Simulation summary

At the DFT-PBEsol level, Ta5Mo4Ni (110) (P4/mmm) (4.5-Å-thick slab) shows a work function of 4.6 eV.

According to DFT-HSE06, I substituting for S (site 1 of 5) in a sheet of TiMo2S5Se (1 in 15) (remark: doubtful) has a work function of 5.6 eV.

At the DFT-r2SCAN level, ZrFe4Si2 (100) (P42/mnm) (6.8-Å-thick slab) (remark: doubtful) shows a work function of 4.5 eV.

At the DFT-r2SCAN level, the (0001) surface of TaRu3 (R-3m) (21.9 Å film) shows a work function of 4.6 eV.

At the DFT-r2SCAN level, MnCo4 (100) (I4/m) (8.2-Å-thick slab) shows a work function of 4.1 eV.

According to SOGGA, UFe2Si2 (100) (I4/mmm) (3.9-Å-thick slab) has a work function of 4.3 eV.

At the r²SCAN+SOC level, Ta3W2Mo3 (010) (Immm) (4.5-Å-thick slab) shows a work function of 4.6 eV.

According to r²SCAN+D3(BJ), Ta3In (110) (P4/mmm) (7.2-Å-thick slab) has a work function of 4.7 eV.

At the DFT-r2SCAN level, Ir3Co4Pt (110) (P4mm) (9.3-Å-thick slab) shows a work function of 5.1 eV.

According to DFT-PBEsol, La2Pd2Au3 (001) (C2/m) (20.1-Å-thick slab) has a work function of 4.5 eV.

According to rVV10, a sheet of PtVMoSe6 (Cm) (2 layers) has a work function of 5.6 eV.

According to DFT-PBEsol, Ni3AuInBi (11-20) (P3m1) (6.6-Å-thick slab) has a work function of 4.5 eV.

At the DFT-HSE06 level, the (111) surface of Sc2Ni6B (Fm-3m) (13.0 Å film) shows a work function of 4.4 eV.

At the rVV10 level, a sheet of ScHCl (R-3m) (1 layer) shows a work function of 4.0 eV.

At the DFT-PBEsol level, a 2D sheet of TaSnPtS6 (remark: doubtful) shows a work function of 5.3 eV.

According to DFT-r2SCAN, BaNiAuP (101) (P4/nmm) (7.3-Å-thick slab) has a work function of 3.7 eV.